Sc2GeS (R-3m), (10-10) surface, 6.4 Å film by r²SCAN → electronic DOS in a window of about ±0.2 eV centered on the Fermi energy 0.597 states/eV per atom
Pd2Ca6Ge (P31m), point defect Ca_Pd^×, 27-atom cell by PBEsol → mean radial shift ⟨Δr⟩ of the defect's first neighbours (negative if inward) 0.217 Å, maximum displacement of a host atom from its unrelaxed position 1.360 Å
Ba2Mg6Sn3 (P-62m), (10-10) surface, 15.1 Å film by PBEsol → electronic DOS in a window of about ±0.2 eV centered on the Fermi energy 0.374 states/eV per atom
Ti5CrN6 (C2/m), (010) surface, 4.4 Å film by PBEsol+DMFT (remark: not the ground state) → calculated E_gap 0.00 eV
Ag5Cu2 (R-3m), (11-20) surface, 4.2 Å film by r²SCAN → mean nearest-neighbour (NN) spacing 2.655 Å, film thickness measured between the outermost atomic centers 2.843 Å, smallest interatomic separation 2.323 Å
GaTa4GeC2 (P-6m2) by r²SCAN → electronic DOS in a window of about ±0.2 eV centered on the Fermi energy 0.353 states/eV per atom
Pd2AgSb (Fm-3m), (110) surface, 11.4 Å film by AM05 → electron work function 4.53 eV
Sn2CdPbSe2S2 (C2/m) by PBEsol → bulk modulus K 59 GPa
NaKGeO3 (Pna2_1), point defect V_Ge^×, 48-atom cell by PBE0 (remark: doubtful) → calculated maximum gap around the Fermi energy 2.706 eV
Zn6Se5Te(10-10) slab (P31m), 12.1 Å film by PBEsol+D3 (remark: doubtful: it includes the strain energy of another functional's geometry) → surface energy σ 0.59 J m⁻²
Hf4SSeTe6 (Pm) by r²SCAN+D3(BJ)-ATM → calculated ε(lowest unoccupied) − ε(highest occupied) 0.152 eV
Sn2Pd9Hf (P4/mmm), point defect Hf_Pd^× (site 1 of 4), 24-atom cell by HSE06 → electronic DOS in a window of about ±0.4 eV centered on the Fermi energy 0.346 states/eV per atom
Sc2Hf2N3 (C2/m), (110) surface, 9.1 Å film by r²SCAN+SOC (remark: doubtful: it includes the strain energy of another functional's geometry) → surface energy σ 2.47 J m⁻²
C15 Rh2Yb, point defect Ir_Rh, 1 in 16 by LDA (remark: 4f moments left out) → electronic DOS in a window of about ±0.4 eV centered on the Fermi energy 1.069 states/eV per atom, highest spin moment of any atom 0.000 μB
D019 AlNi3(10-10) slab, 8.7 Å film by r²SCAN → calculated E_gap 0.00 eV [measured: bulk AlNi3 (phase not stated): band gap = 0 eV (metallic, no gap)]
Sc4O5 (I4/m), neutral H interstitial, 36-atom cell by r²SCAN → electronic DOS in a window of about ±0.4 eV centered on the Fermi energy 0.292 states/eV per atom
Zn2Hg2MgTe5(100) slab (I-4m2), 4.5 Å film by PET-OMat-S (machine-learned potential) → surface energy σ 0.14 J m⁻²
CoMgO3(0001) slab (R-3), 4.5 Å film by HSE03 → highest spin moment of any atom 1.016 μB
Sn2SiSe3S (Cm) by HSE06 → calculated E_gap 1.24 eV
Rh2YB2C, slab cut parallel to the (100) plane, about 8 Å thick by HSE06 (remark: doubtful) → electron work function 4.29 eV
CoSnGe (F-43m), point defect As_Ge, 1 in 8 by LDA → electronic DOS in a window of about ±0.4 eV centered on the Fermi energy 0.541 states/eV per atom
Sr2Te3Se3 (Cm) by PBEsol → bulk modulus K 39 GPa
CrMnTiO6 (P312) by MACE-MPA-0 (machine-learned potential) (remark: not the ground state) → atomic volume 10.1 Å³/atom
Cd2As3I (C2/c) by r²SCAN+D3(BJ) → calculated maximum gap around the Fermi energy 1.090 eV, calculated ε(lowest unoccupied) − ε(highest occupied) 1.090 eV
SnPt6Ba2Ge (C2/m), point defect Ge_i^×, 30-atom cell by PBEsol → electronic DOS in a window of about ±0.4 eV centered on the Fermi energy 0.411 states/eV per atom
CuNb2Si2(010) slab (Immm), 12.9 Å film by HSE03 (remark: doubtful: it includes the strain energy of another functional's geometry) → surface energy σ 2.22 J m⁻²
CuPd5In2SnSb (Pm) by r²SCAN → atomic volume 18.7 Å³/atom
Ba2Ag4SnGe3 (P-4m2) by HSE06 → electronic DOS in a window of about ±0.4 eV centered on the Fermi energy 0.422 states/eV per atom
AgPdO3 (Cmmm), point defect Ag_Pd^×, 30-atom cell, from the pure elements by SevenNet-l3i5 (machine-learned potential) → defect formation enthalpy ΔHf 1.59 eV
Bi2CoY6 (P-62m) by PBEsol → atomic volume 26.6 Å³/atom
GaRh2Ta (P4/mmm) by PET-MAD-S 1.6 (machine-learned potential) → arithmetic mean of the Voigt and Reuss shear moduli 91.91 GPa, VRH-averaged elastic modulus E 240.0 GPa, c11 339.9 GPa, c12 113.8 GPa, c13 157.8 GPa, c33 313.9 GPa
Al6Au2Pd(100) slab (Immm), 4.2 Å film by PBEsol → electron work function 4.61 eV